{"formula": "TiAg2Al", "case": "(110) film, about 8 Å thick, with Ta for the outermost Ti", "xc": "r2SCAN meta-GGA", "calculated energy band gap [eV]": 0.00}
{"formula": "Sr2CuGe2", "case": "(010) film, about 9 Å thick (on the ordered crystal's own axes), with Ba for the outermost Sr", "xc": "HSE06 hybrid DFT", "calculated energy band gap [eV]": 0.00}